First-principles data

Task: estimate the rev-vdW-DF2 result for the reaction Ru(dmbd)(CO)3(g) + 6 HCOOH(g) → Ru(s) + 15 CO(g) + 11 H2(g) (dmbd: 2,3-dimethylbutadiene) (remark: this method missed its lab check, putting depositions too far uphill).
Answer: electronic reaction energy 18.27 eV, reaction free energy with each gas at 1 bar (200 °C) 2.79 eV, reaction free energy with each gas at 1 bar (300 °C) 0.19 eV and reaction free energy with each gas at 1 bar (400 °C) -2.43 eV

Task: estimate the RPBE//rev-vdW-DF2 result for the reaction Ta(CH3O)5(g) + 4 [Al(N(CH3)2)3]2(g) → Al3Ta(s) + 5 Al(N(CH3)2)2(CH3O)(g) + 14 CH3NCH2(g) + 7 H2(g) (remark: this method missed its lab check, putting depositions too far uphill).
Answer: electronic reaction energy 18.61 eV, reaction free energy with each gas at 1 bar (200 °C) -0.63 eV, reaction free energy with each gas at 1 bar (300 °C) -4.06 eV and reaction free energy with each gas at 1 bar (400 °C) -7.50 eV

Task: estimate the rev-vdW-DF2 result for the reaction MoO2I2(g) + 4 BH3(g) → Mo(s) + 2 BH2OH(g) + 2 BH2I(g) + H2(g) (remark: this method missed its lab check, putting depositions too far uphill).
Answer: electronic reaction energy -3.71 eV, reaction free energy with each gas at 1 bar (200 °C) -3.48 eV, reaction free energy with each gas at 1 bar (300 °C) -3.48 eV and reaction free energy with each gas at 1 bar (400 °C) -3.47 eV

Task: estimate the optB88-vdW//rev-vdW-DF2 result for the reaction Rh(C2H4)2Cp(g) + 2 Al(C2H5)3(g) → RhAl(s) + Al(C2H5)2Cp(g) + 5 C2H4(g) + C2H6(g) + H2(g) (remark: this method missed its lab check, putting depositions too far uphill).
Answer: electronic reaction energy -0.20 eV, reaction free energy with each gas at 1 bar (200 °C) -3.77 eV, reaction free energy with each gas at 1 bar (300 °C) -4.43 eV and reaction free energy with each gas at 1 bar (400 °C) -5.07 eV

Task: estimate the optB88-vdW//rev-vdW-DF2 result for the reaction 3 RhCl(PF3)2(g) + 11/6 Si3H8(g) → Rh3Si4(s) + 6 PF3(g) + 3/2 SiCl2(g) + 22/3 H2(g) (remark: this method missed its lab check, putting depositions too far uphill).
Answer: electronic reaction energy -5.95 eV, reaction free energy with each gas at 1 bar (200 °C) -12.26 eV, reaction free energy with each gas at 1 bar (300 °C) -13.42 eV and reaction free energy with each gas at 1 bar (400 °C) -14.57 eV

Q: What does RPBE//rev-vdW-DF2 give for the reaction 2 Rh(CH2CHCH2)(CO)2(g) + 9 AlH(CH3)2(g) → Rh2Al9(s) + 3 C2H2(g) + 4 CO(g) + 2 H2(g) + 9 CH3(g) + 9 CH4(g) (remark: this method missed its lab check, putting depositions too far uphill)?
A: The electronic reaction energy is 8.65 eV, the reaction free energy with each gas at 1 bar (200 °C) is -0.18 eV, the reaction free energy with each gas at 1 bar (300 °C) is -1.89 eV and the reaction free energy with each gas at 1 bar (400 °C) is -3.57 eV.

Q: What does RPBE//rev-vdW-DF2 give for the reaction Co(CO)3(NO)(g) + 5/2 H2(g) → Co(s) + 3 CO(g) + NH3(g) + H2O(g) (remark: this method missed its lab check, putting depositions too far uphill)?
A: The electronic reaction energy is -0.57 eV, the reaction free energy with each gas at 1 bar (200 °C) is -1.45 eV, the reaction free energy with each gas at 1 bar (300 °C) is -1.70 eV and the reaction free energy with each gas at 1 bar (400 °C) is -1.93 eV.

Q: What does rev-vdW-DF2 give for the reaction 10/3 Al3Ti(s) + TiCl4(g) → 13/3 TiAl2(s) + 2/3 [AlCl3]2(g) (remark: this method missed its lab check, putting depositions too far uphill)?
A: The electronic reaction energy is -0.38 eV, the reaction free energy with each gas at 1 bar (200 °C) is -0.09 eV, the reaction free energy with each gas at 1 bar (300 °C) is -0.04 eV and the reaction free energy with each gas at 1 bar (400 °C) is 0.01 eV.

Q: What does rev-vdW-DF2 give for the reaction NiCp(NO)(g) + 5 SiH2Cl2(g) → NiSi2(s) + CpH(g) + 3 SiCl2(g) + 4 HCl(g) + NH3(g) + H2O(g) (remark: this method missed its lab check, putting depositions too far uphill)?
A: The electronic reaction energy is 2.73 eV, the reaction free energy with each gas at 1 bar (200 °C) is 0.22 eV, the reaction free energy with each gas at 1 bar (300 °C) is -0.34 eV and the reaction free energy with each gas at 1 bar (400 °C) is -0.89 eV.

Task: estimate the optB88-vdW//rev-vdW-DF2 result for the reaction Ti(CH3CH(CH3)O)4(g) + 2 SiCl4(g) + 2 H2(g) → TiSi2(s) + 4 CH3C(CH3)O(g) + 8 HCl(g) (remark: this method missed its lab check, putting depositions too far uphill).
Answer: electronic reaction energy 12.27 eV, reaction free energy with each gas at 1 bar (200 °C) 6.23 eV, reaction free energy with each gas at 1 bar (300 °C) 5.12 eV and reaction free energy with each gas at 1 bar (400 °C) 4.01 eV

Q: What does r²SCAN+rVV10//rev-vdW-DF2 give for the reaction W(CO)6(g) + 2 SiH3CH3(g) → WSi2(s) + 6 CO(g) + 2 H2(g) + 2 CH4(g) (remark: this method missed its lab check, putting depositions too far uphill)?
A: The electronic reaction energy is 3.22 eV, the reaction free energy with each gas at 1 bar (200 °C) is -1.35 eV, the reaction free energy with each gas at 1 bar (300 °C) is -2.24 eV and the reaction free energy with each gas at 1 bar (400 °C) is -3.12 eV.

Task: estimate the optB88-vdW//rev-vdW-DF2 result for the reaction Rh(cod)Cp(g) + 69/4 O2(g) → Rh(s) + 13 CO2(g) + 17/2 H2O(g) (cod: 1,5-cyclooctadiene) (remark: this method missed its lab check, putting depositions too far uphill).
Answer: electronic reaction energy -71.87 eV, reaction free energy with each gas at 1 bar (200 °C) -73.55 eV, reaction free energy with each gas at 1 bar (300 °C) -73.99 eV and reaction free energy with each gas at 1 bar (400 °C) -74.43 eV

Task: estimate the r²SCAN+rVV10//rev-vdW-DF2 result for 2 RuH2(PF3)4 (g) + 9 SiH2Cl2 (g) → Ru2Si3 (s) + 6 SiHCl3 (g) + 8 PF3 (g) + 8 H2 (g) (remark: this method missed its lab check, putting depositions too far uphill).
Answer: electronic reaction energy 2.45 eV, reaction free energy with each gas at 1 bar (200 °C) -5.10 eV, reaction free energy with each gas at 1 bar (300 °C) -6.50 eV and reaction free energy with each gas at 1 bar (400 °C) -7.89 eV

Q: What does rev-vdW-DF2 give for the reaction Ni(CH2CHCH2)2(g) + 3 Al(CH3)3(g) → NiAl3(s) + 15/2 C2H2(g) + 11 H2(g) (remark: this method missed its lab check, putting depositions too far uphill)?
A: The electronic reaction energy is 18.77 eV, the reaction free energy with each gas at 1 bar (200 °C) is 8.17 eV, the reaction free energy with each gas at 1 bar (300 °C) is 6.43 eV and the reaction free energy with each gas at 1 bar (400 °C) is 4.67 eV.

Q: What does rev-vdW-DF2 give for the reaction CoH(PF3)4(g) + 2 SiH4(g) → CoSi2(s) + 4 PF3(g) + 9/2 H2(g) (remark: this method missed its lab check, putting depositions too far uphill)?
A: The electronic reaction energy is 0.30 eV, the reaction free energy with each gas at 1 bar (200 °C) is -3.64 eV, the reaction free energy with each gas at 1 bar (300 °C) is -4.38 eV and the reaction free energy with each gas at 1 bar (400 °C) is -5.11 eV.

Q: What does r²SCAN+rVV10//rev-vdW-DF2 give for the reaction Ta(N(CH3)2)5(g) + 2 SiH4(g) → TaSi2(s) + 5 CH3NCH2(g) + 13/2 H2(g) (remark: this method missed its lab check, putting depositions too far uphill)?
A: The electronic reaction energy is 6.00 eV, the reaction free energy with each gas at 1 bar (200 °C) is -0.68 eV, the reaction free energy with each gas at 1 bar (300 °C) is -1.86 eV and the reaction free energy with each gas at 1 bar (400 °C) is -3.06 eV.

Task: estimate the RPBE//rev-vdW-DF2 result for the reaction SiH3CH3(g) → SiC(s) + 3 H2(g) (remark: not checked against measurements).
Answer: electronic reaction energy 0.60 eV, reaction free energy with each gas at 1 bar (200 °C) -0.59 eV, reaction free energy with each gas at 1 bar (300 °C) -0.77 eV and reaction free energy with each gas at 1 bar (400 °C) -0.96 eV

Q: What does optB88-vdW//rev-vdW-DF2 give for the reaction Cu(hfac)2(g) + 2 [AlI3]2(g) + 4 H2(g) → CuAl2(s) + 2 Al(hfac)I2(g) + 8 HI(g) (hfac: hexafluoroacetylacetonate) (remark: this method missed its lab check, putting depositions too far uphill)?
A: The electronic reaction energy is 4.60 eV, the reaction free energy with each gas at 1 bar (200 °C) is 2.18 eV, the reaction free energy with each gas at 1 bar (300 °C) is 1.74 eV and the reaction free energy with each gas at 1 bar (400 °C) is 1.30 eV.

Q: What does rev-vdW-DF2 give for the reaction Ti(CH3CH(CH3)O)4(g) + 27/11 Al(CH3)3(g) → TiAl(s) + 16/11 Al(CH3CH(CH3)O)(CH3)2(g) + 28/11 CH3CHCH2(g) + 7/11 CH3CCH(g) + 28/11 CO(g) + 147/22 H2(g) (remark: this method missed its lab check, putting depositions too far uphill)?
A: The electronic reaction energy is 11.07 eV, the reaction free energy with each gas at 1 bar (200 °C) is 3.02 eV, the reaction free energy with each gas at 1 bar (300 °C) is 1.66 eV and the reaction free energy with each gas at 1 bar (400 °C) is 0.29 eV.

Q: What does optB88-vdW//rev-vdW-DF2 give for the net deposition reaction NbI5 (g) + 13⁄4 SiH3N(CH3)2 (g) -> NbSi2 (s) + 5⁄4 SiI4 (g) + 13⁄4 CH3NCH2 (g) + 13⁄2 H2 (g) (remark: this method missed its lab check, putting depositions too far uphill)?
A: The electronic reaction energy is 3.36 eV, the reaction free energy with each gas at 1 bar (200 °C) is -1.23 eV, the reaction free energy with each gas at 1 bar (300 °C) is -2.02 eV and the reaction free energy with each gas at 1 bar (400 °C) is -2.83 eV.

Task: estimate the optB88-vdW//rev-vdW-DF2 result for the net reaction Ni(PF3)4(g) + SiH2I2(g) = NiSi(s) + 4PF3(g) + 2HI(g) (remark: this method missed its lab check, putting depositions too far uphill).
Answer: electronic reaction energy 2.23 eV, reaction free energy with each gas at 1 bar (200 °C) -0.90 eV, reaction free energy with each gas at 1 bar (300 °C) -1.47 eV and reaction free energy with each gas at 1 bar (400 °C) -2.04 eV

Task: estimate the RPBE//rev-vdW-DF2 result for the reaction 69/4 Mo3Si(s) + Mo(C6H6)2(g) → 23/4 Mo5Si3(s) + 12 Mo2C(s) + 6 H2(g) (remark: this method missed its lab check, putting depositions too far uphill).
Answer: electronic reaction energy -1.47 eV, reaction free energy with each gas at 1 bar (200 °C) -6.05 eV, reaction free energy with each gas at 1 bar (300 °C) -6.69 eV and reaction free energy with each gas at 1 bar (400 °C) -7.35 eV

Q: What does r²SCAN+rVV10//rev-vdW-DF2 give for the reaction Ru(Me-amd)2(CO)2(g) + SiH4(g) → RuSi(s) + 2 CH3NCCH2(g) + 2 HCN(g) + 2 CO(g) + 5 H2(g) (Me-amd: N,N'-dimethylacetamidinate) (remark: this method missed its lab check, putting depositions too far uphill)?
A: The electronic reaction energy is 8.27 eV, the reaction free energy with each gas at 1 bar (200 °C) is 1.11 eV, the reaction free energy with each gas at 1 bar (300 °C) is -0.14 eV and the reaction free energy with each gas at 1 bar (400 °C) is -1.40 eV.

Task: estimate the RPBE//rev-vdW-DF2 result for the reaction 4 Cu(s) + O2(g) → 2 Cu2O(s) (remark: not checked against measurements).
Answer: electronic reaction energy -1.99 eV, reaction free energy with each gas at 1 bar (200 °C) -1.24 eV, reaction free energy with each gas at 1 bar (300 °C) -1.10 eV and reaction free energy with each gas at 1 bar (400 °C) -0.95 eV